Within r2SCAN+rVV10, one Cl atom on free-standing monolayer h-BN with a divacancy (remark: r2SCAN+rVV10 missed the one such barrier measured; bonds of the sheet break open) is found to have a transition-state energy for permeation relative to the free atom of -3.73 eV, an energy relative to ½ Cl2 (at the transition state for passing through) of -2.44 eV and an energy relative to an adatom on the pristine sheet (at the transition state for passing through) of -3.10 eV.
Within hybrid DFT (HSE06), wurtzite Al0.75Sc0.25N with La on 12.5% of the cation sites (stress-free, one quasi-random Al30Sc12La6N48 cell) is found to have a piezoelectrically stiffened longitudinal sound velocity along the c axis of 7.96 km s⁻¹.
Within harmonic transition-state theory on RPBE//rev-vdW-DF2, the elementary step Ta(NH3)I(ad) → TaI(ad) + NH3(ad) on ε-TaN(10-11) terminated by N atoms is found to have a log10(k_1/s⁻¹), forward step, T = 200 °C of 6.1, a log10(k_1/s⁻¹), forward step, T = 300 °C of 7.1, a log10(k_1/s⁻¹), forward step, T = 400 °C of 7.8 and a log10 of the reverse reaction rate per site in s⁻¹ at unit coverages and 300 °C of 4.1.
H(ads) on Mo(110) with an existing CH3 coverage of 5.3 nm⁻² (supercell area of 1.12 nm²) was studied in RPBE//rev-vdW-DF2 (remark: the same calculation in rev-vdW-DF2 missed its lab check on clean surfaces), where its E_form (ref. H2(g)) equals -0.49 eV and its change in adsorption energy relative to the clean surface (positive = weaker binding) equals 0.09 eV.